Computed values

crystal; symmetry; case; functional; remark; result
solid hydrogen peroxide (HO); -; biaxially strained by +2.4% in the (110) plane, cell otherwise fixed; rVV10; -; lowest optical phonon at the zone centre (negative if imaginary) 92.02 cm⁻¹
intermetallic Zr₃Ag₃Cu₂; P6̄2m, hexagonal; -; DFT-r2SCAN; without LO-TO splitting; top optical phonon 202 cm⁻¹
CuGa3P2S2; P-4m2; -; DFT-r2SCAN; -; "lowest optical phonon at the zone centre (negative if imaginary) 74.85 cm⁻¹; mean lattice thermal conductivity at 300 K 14.65 W/(m K); lattice thermal conductivity across the c axis at 300 K 16.64 W/(m K); lattice thermal conductivity along the c axis at 300 K 10.66 W/(m K); mean lattice thermal conductivity at 300 K with a single isotope of each element 14.90 W/(m K)"
HfW3; P4/mmm; -; OFR2; -; "density of states within about 0.2 eV of the Fermi level 0.819 states/eV per atom; mean Fermi velocity 5.714 10⁵ m/s"